orthorhombic N2SiZn, (110) slab, terminated by ZnN over Zn | r2SCAN meta-GGA | energy of occupied surface states above the valence band maximum: 1.51 eV | depth of empty surface states below the conduction band minimum: 0.68 eV | scalar surface stress ½ Tr f (positive if tensile): -0.7 N/m
defect chalcopyrite Ga2Se4Zn, (110) slab, terminated by half a layer of GaSe2 over Se | r2SCAN meta-GGA | energy of occupied surface states above the valence band maximum: 0.67 eV | scalar surface stress ½ Tr f (positive if tensile): 0.4 N/m
BNaO5U (Pbcm, no. 57), (100) slab, terminated by Na over O | r2SCAN meta-GGA | energy of occupied surface states above the valence band maximum: 0.16 eV | scalar surface stress ½ Tr f (positive if tensile): 0.0 N/m
rhombohedral FHoO, (01-12) slab, terminated by OF over Ho | r2SCAN meta-GGA (remark: 4f levels left out) | energy of occupied surface states above the valence band maximum: 0.30 eV | scalar surface stress ½ Tr f (positive if tensile): 2.6 N/m
Cl9Nd7S6 (P2/c, no. 13), (311) slab, terminated by Cl over Cl, Cl and S2Cl2 | r2SCAN+rVV10 (remark: 4f levels left out) | energy of occupied surface states above the valence band maximum: 0.13 eV | scalar surface stress ½ Tr f (positive if tensile): 1.3 N/m
C4H4BrCsN2O3 (P2_1/c, no. 14), (100) slab, terminated by Br over CsO | r2SCAN+rVV10 | energy of occupied surface states above the valence band maximum: 0.13 eV | scalar surface stress ½ Tr f (positive if tensile): 0.1 N/m
MoO3 (R3c), (11-20) surface, ending in 2 O over O | r2SCAN meta-GGA | energy of occupied surface states above the valence band maximum: 0.50 eV | scalar surface stress ½ Tr f (positive if tensile): 0.3 N/m
MgTe (P42/mnm), (100) surface, ending in Mg over Te | r2SCAN+rVV10 | energy of occupied surface states above the valence band maximum: 0.15 eV | scalar surface stress ½ Tr f (positive if tensile): 0.2 N/m
BBa3O3P (P6_3/mmc, no. 194), (0001) slab, terminated by half a layer of P over Ba | r2SCAN meta-GGA | energy of occupied surface states above the valence band maximum: 0.84 eV | depth of empty surface states below the conduction band minimum: 0.60 eV | scalar surface stress ½ Tr f (positive if tensile): -0.3 N/m
Ba4Ga4Se12Sn (P-42_1c, no. 114), (001) slab, terminated by 2 Se over 2 Se | r2SCAN+rVV10 | energy of occupied surface states above the valence band maximum: 0.36 eV | scalar surface stress ½ Tr f (positive if tensile): 0.5 N/m
thenardite (Na2SO4) (Fddd), (010) surface, ending in 2 O over Na | r2SCAN meta-GGA | energy of occupied surface states above the valence band maximum: 0.70 eV | scalar surface stress ½ Tr f (positive if tensile): 0.3 N/m
O13P4Y2 (C222_1, no. 20), (110) slab, terminated by O (out of YPO2) over O, YPO (out of YPO2) and O | r2SCAN meta-GGA | energy of occupied surface states above the valence band maximum: 1.17 eV | scalar surface stress ½ Tr f (positive if tensile): 0.6 N/m
BrHK2O (P2_1/m, no. 11), (012) slab, terminated by H (out of KHBr) over O, K, KBr (out of KHBr) and KHBr | r2SCAN meta-GGA | energy of occupied surface states above the valence band maximum: 0.43 eV | scalar surface stress ½ Tr f (positive if tensile): 0.2 N/m
CrO (Cccm, no. 66), (111) slab, terminated by O over 2 Cr | r2SCAN+U | energy of occupied surface states above the valence band maximum: 0.17 eV | depth of empty surface states below the conduction band minimum: 0.18 eV | scalar surface stress ½ Tr f (positive if tensile): 0.0 N/m
GeKNdS4 (P2_1, no. 4), (10-1) slab, terminated by Nd over S | r2SCAN+rVV10 (remark: 4f levels left out) | energy of occupied surface states above the valence band maximum: 0.34 eV | scalar surface stress ½ Tr f (positive if tensile): -0.2 N/m
HfO4Zr (P4/nbm, no. 125), (111) slab, terminated by O over 2 O | r2SCAN meta-GGA | energy of occupied surface states above the valence band maximum: 0.52 eV | scalar surface stress ½ Tr f (positive if tensile): 5.1 N/m